We ran MACE-MPA-0 (machine-learned potential) on ScZnAlO₄ in R3m ((0001) biaxial strain, ε = +1%) and found that its energy relative to the unstrained cell is 1.968 meV/atom and its mean in-plane stress, positive in tension is 2.779 GPa. We ran TPSS on Cd₃SeTe₂ in P3m1 (+1% [11̄00] uniaxial strain) (remark: doubtful: it includes the strain energy of another functional's geometry) and found that its energy relative to the unstrained cell is 0.498 meV/atom.